Calculated properties

GGA-PBEsol gives Cu_{i}^{0} in half-Heusler MgCuSb (space group #216) (24 atoms/cell) a density of states within about 0.4 eV of the Fermi energy of 0.185 states/eV per atom.

HSEsol predicts that a (11-20) slab of KCrO2 (space group #194) (6.1 Å thick film) (remark: not the ground state) has a total magnetic moment per atom of 0.75 μB per atom.

r2SCAN+D3(BJ)+SOC gives La4AgAu3Si4 (space group #44) (remark: doubtful: it includes the strain energy of another functional's geometry) a ΔHf of -0.88 eV/atom.

HSE06 hybrid DFT predicts that Pd7PtGe4Si4 (space group Cm) (far pair) (remark: doubtful: it includes the strain energy of another functional's geometry) has an E(pair) − E(isolated defects) of -0.076 eV.

r2SCAN meta-GGA gives Sn_{Nb}^{0} (site 5 of 6) in Nb14PtSn (space group #65) (32-atom cell, chemical potentials of the pure elements) a defect formation enthalpy ΔHf of -0.20 eV.

N12 predicts that LaTl5Te4 (space group C2/m) has an average electron effective mass of 0.47 m0.

WC gives Ca_{Y} in YP5 (space group #11) (substituted fraction x = 1/6) (remark: doubtful: it includes the strain energy of another functional's geometry) a substitutional energy of 1.30 eV.

SevenNet-l3i5 (machine-learned potential) predicts that the (110) surface of TiCo2Ge (space group Fm-3m) (4.1 Å film) has an E_surf of 1.56 J m-2.

r2SCAN+rVV10 predicts that a (100) slab of CaMnIrGe2 (space group #119) (6.0 Å thick film) has an E_surf of 1.59 J m-2.

r2SCAN meta-GGA gives MnPd4Pt (space group #12) (remark: not the ground state) an average volume per atom of 15.0 Å^3/atom.

HSE06 hybrid DFT gives a (010) slab of Pb2Sn2HgS5 (space group #8) (6.2 Å thick film) a VBM depth below vacuum of 5.14 eV.

TM predicts that Hf_{Zr} in ZrAu2Al (space group #225) (substituted fraction x = 1/8) has a density of states within about 0.4 eV of the Fermi energy of 0.350 states/eV per atom.

DFT-LDA gives a sheet of Ge3AsP2 (space group #12) (2L) a VBM depth below vacuum of 5.27 eV.

HSE06 hybrid DFT predicts that a (11-20) slab of MgLaNi2Ga2 (space group #164) (4.2 Å thick film) has a density of states within about 0.2 eV of the Fermi energy of 0.547 states/eV per atom.

HSE06 hybrid DFT gives a (010) slab of ordered Mg0.2Zn0.8O (space group #71) (8.5 Å thick film) an average nearest-neighbor distance of 2.113 Å, a slab thickness d between the centres of the outermost atoms of 6.430 Å and a minimum interatomic distance of 2.061 Å.

HSE06 hybrid DFT predicts that a (101) slab of K2SCl4Br2 (space group #87) (5.7 Å thick film) has a computed electronic band gap of 3.03 eV.

r2SCAN+D3(BJ) gives a (11-20) slab of Mg2PbS3 (space group #164) (7.6 Å thick film) (remark: doubtful: it includes the strain energy of another functional's geometry) an E_surf of 0.75 J m-2.

GGA-PBEsol gives Ti6RhNi5 (space group #12) a density of states within about 0.4 eV of the Fermi energy of 1.143 states/eV per atom.

TM predicts that Au4Ag3Al (space group P4/mmm) has a density of states within about 0.4 eV of the Fermi energy of 0.278 states/eV per atom.

WC gives a neutral Si vacancy in C40 CrSi2 (space group P6222) (27-atom cell) (remark: doubtful: the moment doesn't fit the electron count, so bands are partly filled on this k-mesh) a net μ_spin per cell of 1.674 μB and a highest spin magnetic moment among all atomic sites of 0.524 μB.

GGA-PBEsol predicts that Vac_{Ge}^{0} (site 2 of 5) in Ge11Si (space group #157) (72-site supercell, μ_Ge at the Ge-rich limit) has a defect formation enthalpy ΔHf of 2.03 eV.

GGA-PBEsol predicts that a (010) slab of Te (space group #19) (8.5 Å thick film) has an average nearest-neighbor distance of 2.787 Å, a slab thickness d between the centres of the outermost atoms of 7.011 Å and a minimum interatomic distance of 2.765 Å.

rSCAN gives S_{Te} (3-fold site) in Sb4Te3 (space group #166) (substituted fraction x = 1/12) (remark: doubtful: it includes the strain energy of another functional's geometry) a substitutional energy of -0.02 eV.

HISS predicts that Ir_{i}^{0} in La2VIr4Si3 (space group #115) (30 atoms/cell) (remark: doubtful) has a net μ_spin per cell of 5.203 μB.